harmonic transition-state theory on r2SCAN+rVV10//rev-vdW-DF2 predicts that the splitting of surface-bound RuO4 into adsorbed RuO3 and one oxygen adatom on the aluminum-terminated (100) face of RuAl precovered with 22.3 ruthenium atoms per square nanometer (in-plane cell area 1.07 nm²) (remark: the same calculation in rev-vdW-DF2 missed its lab check on clean surfaces' barriers; the program warned about an electronic state; it may split as it lands; the surface itself rearranges; the layer rearranges into a lower form than its reference; the layer is metastable; may be too fast, as any rise to the separated fragments isn't counted) has a log10 of the rate constant of the forward reaction in s⁻¹ at 200 °C of -3.0, a log10 of the rate constant of the forward reaction in s⁻¹ at 300 °C of -0.1 and a log10 of the rate constant of the forward reaction in s⁻¹ at 400 °C of 2.0.
r2SCAN gives an O atom (neighbours Ga at 1.82 Å (which has 3 O), Ga at 1.89 Å (4 O), Zn at 1.93 Å (3 O); 2.92 Å from the defect) at an O vacancy (charge +2; the missing O was bonded to 2 Ga and 2 Zn; nearest metals Ga at 2.5 Å, Zn at 2.6 Å, Zn at 3.0 Å, Ga at 3.1 Å and Zn at 3.1 Å) in amorphous ternary oxide containing gallium and zinc in a mole ratio of 1 to 1 (remark: not checked against measurements; a learned potential made the glass; without the cell's charged background, about 0.2 eV higher per unit of positive charge; with the core hole its sign may differ) an initial-state ΔBE(O 1s) vs. the O mean in the defect-free film of 0.95 eV and an initial-state ΔBE(O 1s) vs. the same atom without the defect of 0.58 eV.
HSE06 on r2SCAN geometries predicts that a Zn atom (bonded to 5 O; 3.88 Å from the defect) at interstitial H (charge +1; as a hydroxyl; nearest metals Zn at 2.3 Å, Zn at 2.6 Å, In at 2.6 Å, In at 2.6 Å and Ga at 2.8 Å) in amorphous phase of In-Ga-Zn-O with 5:1:3 cation stoichiometry (remark: such values missed their lab check; a learned potential made the glass; the sign means little, as η is near 1) has a QCC C_Q for Zn-67 of 19.3 MHz.
ωB97M-V//PBE0-D3(BJ) gives the gas-phase reaction RhCl(PF3)2 → Rh(PF3)2 + Cl (remark: not checked against measurements) a bond dissociation enthalpy at 298 K of 353.9 kJ/mol, a Gibbs free energy of reaction at 298 K and 1 bar of 313 kJ/mol, a Gibbs free energy of reaction at 500 K and 1 bar of 283 kJ/mol and a Gibbs free energy of reaction at 700 K and 1 bar of 254 kJ/mol.
r2SCAN-D4/SMD//B3LYP-D4 predicts that the two-HF pathway for Si–Ge cleavage in the SiH2(GeH3)-GeH3 model of SiGe in aqueous solution (3 extra explicit H2O, [preassociated etchant] = 1 M, direct route, no adduct) (remark: this method missed its lab check; the change with temperature is unreliable; ωB97M-V's barriers for Ge and SiGe are far above those from measured etch rates) has a log10 of the reaction rate per bond in 1/s from the Eyring equation at 80 °C with the preassociated etchant complex at 1 M of -4.3.
RPBE predicts that the hcp Ru (11-21)[1-100] symmetrical tilt grain boundary containing O (segregant areal density 1.19 nm^-2) (remark: the same calculation in r2SCAN missed its lab check) has a minimum segregation energy over all sites, relative to the most stable bulk Ru site (negative if bound) of -0.56 eV.
r2SCAN+rVV10//rev-vdW-DF2 predicts that CH3O* → HCHO* + H* on the Si-terminated tetragonal WSi2(112) surface (remark: the same calculation in rev-vdW-DF2 missed its lab check) has a forward activation barrier from the adsorbed reactant of 1.82 eV.
r2SCAN predicts that polar orthorhombic (Pca21) ZrO2 with La on 6.25% of the cation sites and compensating vacancies on 1.56% of the O sites (single-domain (001) epitaxial film at 0% in-plane biaxial strain, single Zr30La2O63 SQS, 1 ∥ long axis, 3 ∥ polarization defined relative to the fluorite phase) (remark: not checked against measurements) has an elastic stiffness constant C44 of 80 GPa, an elastic stiffness constant C55 of 70 GPa and an elastic stiffness constant C66 of 102 GPa.